DFT results

- VAu3 [I4/mmm], neutral Au-on-V antisite, 32-atom cell: DFT (r2SCAN) density of states within about 0.4 eV of the Fermi level 0.603 states/eV per atom, spin polarisation near the Fermi level 4.44 %, net spin moment of the cell 3.003 μB, largest spin moment on one atom 2.639 μB
- PPt3Y [No. 107], neutral Y_Pt (12-fold site), supercell size: 25 atoms: WC density of states within about 0.4 eV of the Fermi level 0.431 states/eV per atom
- La2InBi5 [Cmmm]: hybrid DFT (HSE06) density of states within about 0.4 eV of the Fermi level 0.494 states/eV per atom
- Co4Ni8Y [No. 12], neutral V_Ni (14-fold site), supercell size: 26 atoms: DFT-PBEsol density of states within about 0.4 eV of the Fermi level 1.384 states/eV per atom, spin polarisation near the Fermi level -62.00 %, net spin moment of the cell 19.93 μB, largest spin moment on one atom 1.652 μB
- Co7Ge3Si3Ti4 [No. 160], Au_Co (12-fold site), sublattice concentration 1/14: DFT-PBEsol density of states within about 0.4 eV of the Fermi level 0.826 states/eV per atom
- Hf2SSe7Ta2 [No. 156], Nb_Ta (next to 3 S and 3 Se), sublattice concentration 1/6: rev-vdW-DF2 density of states within about 0.4 eV of the Fermi level 0.368 states/eV per atom
- Cu5Ni2Pt [No. 55]: DFT (LDA) density of states within about 0.4 eV of the Fermi level 0.829 states/eV per atom
- RhIrAl4 [P4/mmm], Mn substituting for Rh, 1 in 4: DFT (r2SCAN) density of states within about 0.4 eV of the Fermi level 0.305 states/eV per atom, spin polarisation near the Fermi level 0.50 %, net spin moment of the cell 2.122 μB, largest spin moment on one atom 2.606 μB